DFT results

W7Mo in R-3m, neutral molybdenum-on-tungsten antisite (site 1 of 3), 32-atom cell, W-rich by r²SCAN+SOC (remark: doubtful: it includes the strain energy of another functional's geometry) -> formation energy -0.03 eV
TaMo4Si3 in C2/c, neutral molybdenum-on-silicon antisite (next to 8 Mo and 2 Si), 32-atom cell, from the pure elements by PET-MAD-S 1.6 (machine-learned potential) -> formation energy 2.53 eV
In3PAs2 in Cm, neutral In vacancy (site 5 of 6), 36-atom cell, from the pure elements by HSE (remark: doubtful: it includes the strain energy of another functional's geometry) -> formation energy 4.55 eV
Cd7HgS7Se in R3m, neutral selenium-on-sulfur antisite (site 6 of 7), 48-atom cell, from the pure elements by MS1 (remark: doubtful: it includes the strain energy of another functional's geometry) -> formation energy 0.13 eV
Cs2CuMnCl6 in I4/mmm, neutral Cl vacancy (next to 1 Mn), 30-atom cell, from the pure elements by SevenNet-0 (machine-learned potential) -> formation energy 1.03 eV
V6RhCu in Pm-3, neutral interstitial carbon, 32-atom cell, from the pure elements by r²SCAN+D3(BJ) (remark: doubtful: it includes the strain energy of another functional's geometry) -> formation energy 0.97 eV
Pb2CdSn2S5 in C2/m, neutral interstitial sulfur, 30-atom cell, from the pure elements by GGA-PBEsol -> formation energy 0.95 eV
manganese disulphide in Pm, neutral interstitial hydrogen, 24-atom cell, Mn-rich by vdW-DF2 (remark: doubtful: it includes the strain energy of another functional's geometry) -> formation energy 0.48 eV
AuAgBiSe3 in P21/m, neutral Au-on-Bi antisite, 24-atom cell, from the pure elements by GGA-PBEsol -> formation energy 1.26 eV
Y4RuIr2 in R-3m, neutral interstitial hydrogen, 28-atom cell, from the pure elements by HSE (remark: doubtful: it includes the strain energy of another functional's geometry) -> formation energy -0.84 eV
BaAg2SiSe2Te2 in C2, neutral silicon-on-tellurium antisite, 32-atom cell, from the pure elements by r²SCAN+SOC (remark: doubtful: it includes the strain energy of another functional's geometry) -> formation energy 2.39 eV
LaCuO3 in P21/c, neutral Cu vacancy, 40-atom cell, from the pure elements by r²SCAN -> formation energy 4.82 eV
HfTi4C2N3 in C2/m, neutral nitrogen vacancy (next to 1 Hf and 5 Ti), 30-atom cell, from the pure elements by r²SCAN+SOC (remark: doubtful: it includes the strain energy of another functional's geometry) -> formation energy 3.14 eV
Ca4GaSb in P4/mmm, neutral gallium-on-antimony antisite, 24-atom cell, from the pure elements by PET-MAD-S 1.6 (machine-learned potential) -> formation energy 2.48 eV
RbNaSe in P4/nmm, neutral interstitial oxygen, 24-atom cell, from the pure elements by HSE (remark: doubtful: it includes the strain energy of another functional's geometry) -> formation energy -0.81 eV
MgMnVP2O8F2 in P-1, neutral O vacancy (site 3 of 4), 30-atom cell, from the pure elements by r²SCAN -> formation energy 4.68 eV
CdSn7O8 in Amm2, neutral tin vacancy (site 3 of 5), 32-atom cell, from the pure elements by rVV10 -> formation energy 2.68 eV
MgHf3Pd12 in P4/mmm, neutral hafnium vacancy (site 2 of 2), 32-atom cell, from the pure elements by GGA-PBEsol -> formation energy 5.63 eV
YRhPtSi2 in I-4m2, neutral interstitial rhodium, 25-atom cell, from the pure elements by r²SCAN+SOC (remark: doubtful: it includes the strain energy of another functional's geometry) -> formation energy 1.80 eV
CaLaInSn in F-43m, neutral Sn interstitial, 32-atom cell, from the pure elements by vdW-DF3-opt1 (remark: doubtful: it includes the strain energy of another functional's geometry) -> formation energy 0.68 eV
YGe2TaO8 in I-4, neutral oxygen vacancy (site 1 of 2), 24-atom cell, from the pure elements by r²SCAN -> formation energy 3.95 eV
PdNiIn4 in Fmmm, neutral interstitial indium, 24-atom cell, from the pure elements by r²SCAN+rVV10 (remark: doubtful: it includes the strain energy of another functional's geometry) -> formation energy 1.30 eV
Cd5SSeTe3 in Cm, neutral sulfur-on-tellurium antisite (site 1 of 3), 30-atom cell, from the pure elements by GGA-PBEsol -> formation energy -0.46 eV
scandium sesquiselenide in C2/c, neutral scandium vacancy (site 1 of 2), 30-atom cell, Se-rich by r²SCAN -> formation energy 2.70 eV